DFT results

Mo (No. 229), free-standing 1.1 nm thick (100) film, 7 atomic layers, with 10.1 H atoms/nm² adsorbed in an ordered layer on the top face, 300 K, current along [011]
functional: r2SCAN meta-GGA
remark: not checked against measurements
ballistic conductance per width G/W at -0.2 eV relative to the Fermi level: 11.8 G₀/nm
ballistic conductance per width G/W at -0.1 eV relative to the Fermi level: 11.9 G₀/nm
ballistic conductance per width G/W at +0.1 eV relative to the Fermi level: 11.8 G₀/nm
ballistic conductance per width G/W at +0.2 eV relative to the Fermi level: 11.8 G₀/nm

amorphous SiO2 with 4.1 OH per nm², reaction O-H* + MoO2Cl2 → O-MoO2Cl* + HCl at a full inhibitor layer of butylphosphonic acid (bound by BuPO3H2 + OH* → PC4H10O3* + H2O; 3.4 per nm²), 1.45 nm² cell
functional: HSE06-D3(BJ)//r²SCAN+rVV10
remark: not checked against measurements; one patch of a glass that a learned potential made; the separated products may be too high; the slab has a lower form
reaction energy from the separated reactants to the separated products: 0.85 eV

bare Cu(111) slab, reaction Ru(tmm)(CO)3 → Ru(tmm)(CO)2* + CO* (Ru(tmm)(CO)3 = tricarbonyl(trimethylenemethane)ruthenium) at a full inhibitor layer of ethanethiol (bound by EtSH → C2H5S* + ½ H2; 6.1 per nm²), less one molecule per cell,, 1.48 nm² cell, gas at 10 Pa
functional: transition-state theory on rev-vdW-DF2//r²SCAN+rVV10
remark: not checked against measurements; a surface atom is drawn up, over an unknown barrier; from a constrained structure, not a true saddle; with estimated vibrations
log10(k/s⁻¹) from the adsorbed state at 250 °C: -0.8

gaseous OsMe4⁻, doublet, anion of: tetramethylosmium
functional: r²SCAN-D4//ωB97X-D3(BJ)
change in electronic energy from doublet to quartet: 0.38 eV

HF + SiH$_{3}$(GeH$_{3}$) → SiH$_{2}$F(GeH$_{3}$) + H$_{2}$ (in water), undissociated molecules at 1 mol/L in pure water, no explicit solvent
functional: LC-ωPBE-D3(BJ)/SMD//B3LYP-D4
remark: checked against only a few measurements; the continuum hydrates HF too weakly
ΔG$_{rxn}$ at 25 °C: -76.4 kJ/mol

TaCl* + H* → Ta* + HCl* on an Si-terminated TaSi$_{2}$(10-12) slab
functional: rev-vdW-DF2
remark: this method missed its lab check
activation barrier from reactants adsorbed at infinite separation: 3.01 eV

anatase TiO2 (I41/amd), interstitial Fe
functional: HSE06 hybrid DFT
remark: this charge state isn't settled
shortest Fe–O separation, defect charge +6: 1.71 angstrom
shortest Fe–O separation, defect charge +4: 1.78 angstrom
shortest Fe–O separation, defect charge +3: 1.91 angstrom
shortest Fe–O separation, defect charge +2: 1.98 angstrom

Au2 adsorbed on clean wurtzite ZnO(10-10), lowest form found, unreacted with the surface
functional: DFT (PBEsol)
remark: the same calculation in r2SCAN+rVV10 missed its lab check
binding energy per atom relative to isolated adatoms (positive = bound): 0.99 eV
adatom detachment energy (one atom, final state an isolated adatom): 1.98 eV
energy per atom relative to the bulk metal: 1.21 eV
binding energy per atom relative to free atoms (positive = bound): 2.52 eV